Calculated properties

According to LAK on r2SCAN geometries, an O atom (neighbours Ga at 1.79 Å (which has 3 O), Zn at 2.03 Å (4 O), In at 2.14 Å (3 O); 2.65 Å from the defect) at an O vacancy holding one H (charge 0; as H on metal; the missing O was bonded to 2 Ga and 1 Zn; nearest metals Ga at 1.8 Å, Ga at 1.8 Å, In at 3.0 Å, Zn at 3.1 Å and Zn at 4.0 Å) in amorphous InGaZnO4 of low density (5.24 g/cm³) (remark: a learned potential made the glass; this form is never the stable one in HSE06) has a s-orbital spin population in the atom's PAW sphere of 0.005 electrons and a p component of the local spin magnetization in the PAW sphere of 0.052 electrons.